First-principles data

PBEsol run on rock-salt PbPo finished: density ρ = 9.730 g/cm^3, ⟨dNN⟩ = 3.287 angstrom, lattice constant a = 6.574 angstrom, mean distance d_avg of the 6 nearest atoms from the Pb site = 3.287 angstrom [experiment: density = 9.6 g/cm³ (halite), a = 6.59 Å (NaCl type, 298 K)]
PBEsol run on orthorhombic Al2 As2 Ga1 P1 (No. 44), shear strain of +4.5% between the [100] and [001] directions (remark: without LO-TO splitting) finished: highest optical phonon frequency at Γ = 424 cm^-1